DFT results

Compound & Symmetry & Case & Method & Remark & Result \\
\hline
ZrCl3 & P6_3/mcm & ε_biax = -2.4% in the (10-10) plane & PBE+D3(BJ) & - & strain energy 7.063 meV/atom; average in-plane normal stress (+ tensile, − compressive) -1.700 GPa \\
Mg3PAs & Cmme & (100) plane strained biaxially by -3%, remaining dimensions unchanged & PET-OMAD-S+D3(BJ) (machine-learned potential) & - & strain energy 19.23 meV/atom; average in-plane normal stress (+ tensile, − compressive) -5.123 GPa \\
Sr2TiSnO6 & I4/m & +3% strain along the [001] axis, no transverse cell relaxation & rigid-ion Morse (force field) & doubtful & strain energy 8.489 meV/atom; longitudinal stress in uniaxial tension (+) or compression (−) 6.731 GPa \\
CaGa2As2 & R-3m & uniaxial strain ∥ [11-20]: -1% & DFT (PBE) & - & strain energy 0.766 meV/atom; longitudinal stress in uniaxial tension (+) or compression (−) -0.952 GPa \\
InAlSb2 & P3m1 & strained +1.8% in shear between [11-20] and [0001] & PET-OMat-S (machine-learned potential) & - & strain energy 0.615 meV/atom; shearing stress (τ) 0.327 GPa \\
Ga-II & I-43d & uniaxial strain ∥ [110]: +3% & PET-OMat-S (machine-learned potential) & - & strain energy -3.258 meV/atom; longitudinal stress in uniaxial tension (+) or compression (−) -0.737 GPa \\
AgCuCl2 & P3m1 & ε_biax = -1.2% in the (0001) plane & GFN1-xTB (tight binding) & - & strain energy 0.995 meV/atom; average in-plane normal stress (+ tensile, − compressive) -0.554 GPa \\
SrSn2As2 & R-3m & ε_biax = -1.6% in the (0001) plane & revPBE+D3(BJ) & - & strain energy 4.690 meV/atom; average in-plane normal stress (+ tensile, − compressive) -1.768 GPa \\
KCd4P3 & R-3m & ε_biax = +3% in the (0001) plane & DFT (r2SCAN) & - & strain energy 15.08 meV/atom; average in-plane normal stress (+ tensile, − compressive) 3.099 GPa \\
LiCrRu2 & Fm-3m & -1% biaxial strain in the (001) plane & PET-MAD-S 1.6 (machine-learned potential) & - & strain energy 3.292 meV/atom; average in-plane normal stress (+ tensile, − compressive) -4.297 GPa \\
GeSiO4 & Cmmm & (100) plane strained biaxially by +2%, remaining dimensions unchanged & rigid-ion Morse (force field) & - & strain energy 15.13 meV/atom; average in-plane normal stress (+ tensile, − compressive) 13.00 GPa \\
SnSiGe2 & R3m & ε_biax = +1.6% in the (0001) plane & MACE-MPA-0 (machine-learned potential) & - & strain energy 4.540 meV/atom; average in-plane normal stress (+ tensile, − compressive) 1.743 GPa \\
GeSi2 & P3m1 & -2.4% biaxial strain in the (11-20) plane & PET-OMAD-S (machine-learned potential) & - & strain energy 12.47 meV/atom; average in-plane normal stress (+ tensile, − compressive) -4.005 GPa \\
InGaAl2O6 & R3 & +2% uniaxial strain along [0001], other dimensions held & DFT (r2SCAN) & - & strain energy 4.304 meV/atom; longitudinal stress in uniaxial tension (+) or compression (−) 6.995 GPa \\
Hf2ZrVO8 & Cmmm & -3.6% biaxial strain in the (001) plane & DFT (r2SCAN) & doubtful & strain energy 38.69 meV/atom \\
Al6Ga2P7N & Cm & strained +1.5% in shear between [001] and [010] & PBE+D3 & doubtful: it includes the strain energy of another functional's geometry & strain energy 0.554 meV/atom \\
zinc blende InSb & - & ε_biax = +1% in the (001) plane & DFT (PBEsol) & - & strain energy 1.120 meV/atom; average in-plane normal stress (+ tensile, − compressive) 0.541 GPa \\
CoNi4Si10 & R-3m & uniaxial strain ∥ [0001]: +1.5% & SevenNet-0 (machine-learned potential) & - & strain energy 0.748 meV/atom; longitudinal stress in uniaxial tension (+) or compression (−) 1.222 GPa \\
YZr2Ni3Al3 & Imm2 & (001) plane strained biaxially by +2.4%, remaining dimensions unchanged & DFT (PBE) & doubtful & strain energy 15.62 meV/atom \\
CsYCdSe3 & Cmcm & strained +3.6% in shear between [010] and [001] & MACE-MPA-0+D3(BJ) (machine-learned potential) & - & strain energy 1.587 meV/atom; shearing stress (τ) 0.460 GPa \\
Ta3WMo3 & R3m & (0001) plane strained biaxially by -2.25%, remaining dimensions unchanged & DFT (PBEsol) & - & strain energy 32.22 meV/atom; average in-plane normal stress (+ tensile, − compressive) -14.46 GPa \\
Sc3InGaN5 & I4mm & uniaxial strain ∥ [001]: +1% & DFT (PBEsol) & - & strain energy 0.816 meV/atom; longitudinal stress in uniaxial tension (+) or compression (−) 2.532 GPa \\
Sn3Ge4Te7 & C2/m & -3% biaxial strain in the (010) plane & DFT (r2SCAN) & doubtful & strain energy 19.27 meV/atom \\
Ti2Sn2S7Se & - & ultrathin sheet, +3.2% uniaxial strain along the shortest lattice vector & DFT-LDA & doubtful & strain energy 6.473 meV/atom \\